DFT results

r²SCAN+rVV10 run on keatite (SiO2), Se atom occupying a Si lattice site (site 1 of 2), 1/12 substitution finished: substitution energy = 8.29 eV
r²SCAN run on PbSnS2 (space group P-1) (remark: doubtful: the cell's symmetry or starting geometry may have kept it from a lower structure) finished: cell length a = 4.169 Å, b = 7.217 Å, cell parameter along the c axis = 7.237 Å
HSE run on tetragonal ordered Mg0.4Cd0.6S (space group I-4m2), (100) surface, 8.2 Å thin film finished: average nearest-neighbour interatomic distance = 2.440 Å, distance between the top and bottom atomic planes of the slab = 7.195 Å, min. internuclear distance = 2.374 Å
GGA-PBEsol run on La2Pd4Ge3As (space group P4mm), neutral La vacancy (next to 4 As, 4 Ge and 8 Pd), 30-atom cell finished: density of states within about 0.4 eV of the Fermi energy = 0.586 states/eV per atom
r²SCAN run on CaTi2O4-type Fe3O4, vanadium atom occupying a Fe lattice site (site 1 of 2), 1/18 substitution (remark: not the ground state; doubtful: the average over energy may be far from the value at the Fermi level itself, and can even change the other way) finished: spin polarization near the Fermi level = -61.89 %
r²SCAN run on hexagonal SrAl2 (space group P6/mmm), (11-20) surface, 9.3 Å thin film finished: density of states within about 0.2 eV of the Fermi energy = 0.658 states/eV per atom
PBEsol+SOC run on PdSeO3, neutral Se vacancy in a sheet, 40-atom cell finished: net spin magnetisation per cell = 1.996 μB, largest on-site spin moment = 0.390 μB, max. abs. orbital moment on a single atom = 0.049 μB
r²SCAN+D3(BJ) run on Ti2TeSe6, Po atom occupying a Te lattice site in a sheet, 1/5 substitution finished: E_vac − E_VBM = 5.64 eV
MACE-MPA-0 (machine-learned potential) run on rhombohedral InAlPSb (space group R3m), neutral vacancy on the P sublattice (next to 3 Al and 1 In), 32-atom supercell, referenced to the pure elements finished: formation energy E_f = 1.27 eV
r²SCAN run on pseudobrookite Sc2TiO5 finished: E_f = -3.67 eV/atom
LDA run on rhombohedral V2S3 (space group R-3c), (10-11) surface, 9.3 Å thin film finished: work function = 5.37 eV
GGA-PBEsol run on Y3AlN (space group Pm-3m), Sn substituting for Al, 1 in 8 finished: density of states within about 0.4 eV of the Fermi energy = 0.410 states/eV per atom
GGA-PBEsol run on trigonal Ta3Nb2C2N3 (space group P3m1) finished: density of states within about 0.4 eV of the Fermi energy = 0.442 states/eV per atom
HISS run on tetragonal Fr2HgF2Cl2 (space group I4/mmm), (100) surface, 5.0 Å thin film finished: theoretical smallest direct gap = 5.709 eV
PET-OMat-S+D3(BJ) (machine-learned potential) run on triclinic Hg2Zn3CdS2Se4 (space group P1) finished: VRH shear modulus G = 20.05 GPa, polycrystalline Young's modulus (Hill) = 53.92 GPa, highest Γ-point phonon frequency of the simulation cell = 303.6 1/cm, excess enthalpy over a mechanical mixture of Cm HgZn2SSe2 and Cm HgCd2SSe2 = 2.118 meV/atom, Poisson's ratio (Voigt–Reuss–Hill average) = 0.344, longitudinal wave velocity of the polycrystalline aggregate = 3.708 km/s
N12 run on hexagonal Y3RhGa3Sn2 (space group P-62m), (10-10) surface, 6.2 Å thin film (remark: doubtful) finished: density of states within about 0.2 eV of the Fermi energy = 0.634 states/eV per atom
HSE run on PbSe2 (space group I4/mcm) finished: theoretical largest gap near EF = 0.273 eV, theoretical energy gap between occupied and unoccupied states = 0.273 eV
mTASK run on zircon-type ScVO4 (space group I4_1/amd), Ga atom occupying a vanadium lattice site, 1/8 substitution finished: net spin magnetisation per cell = 2 μB, largest on-site spin moment = 0.383 μB
r²SCAN run on tetragonal CaZrV2O8 (space group I-4m2), (100) surface, 10.5 Å thin film finished: E_vac − E_VBM = 7.67 eV
r²SCAN run on tetragonal ordered In0.8Ga0.2P (space group I-4), neutral vacancy on the In sublattice, 30-atom supercell, referenced to the pure elements finished: formation energy E_f = 4.70 eV
SevenNet-0 (machine-learned potential) run on VCo2Ga3 (space group P4/mmm), Hg substituting for Ga (13-fold site), 1 in 12 finished: substitution energy = 1.64 eV
GGA-PBEsol run on orthorhombic SrMgIn3 (space group F222) finished: density of states within about 0.4 eV of the Fermi energy = 0.296 states/eV per atom, VRH shear modulus G = 26.51 GPa, polycrystalline Young's modulus (Hill) = 65.62 GPa, Poisson's ratio (Voigt–Reuss–Hill average) = 0.237, longitudinal wave velocity of the polycrystalline aggregate = 3.720 km/s, polycrystalline transverse sound velocity = 2.183 km/s
SOGGA run on orthorhombic Ag3PTe4 (space group Pmn2_1), (100) surface, 13.0 Å thin film finished: CBM depth below vacuum = 3.84 eV
LDA run on tetragonal CuTi2Bi3 (space group P-4m2) finished: density of states within about 0.4 eV of the Fermi energy = 0.806 states/eV per atom